First-principles data

| Compound | Symmetry | Method | Result |
|---|---|---|---|
| Ag₈In₇NbTe₈Se₈ | C2, no. 5 | r²SCAN+rVV10 | calculated energy gap 0.2 eV |
| BeGa₂S₄ (beryllium gallium sulfide) | I4̄2m, no. 121 | r2SCAN meta-GGA | crystal density 3.40 g/cm^3; energy above the convex hull of competing phases -16 meV/atom; E_coh 3.99 eV per atom |